According to r²SCAN+rVV10, BaPbSn (P-3m1) has a total magnetic moment per atom of 0.00 Bohr magnetons per atom.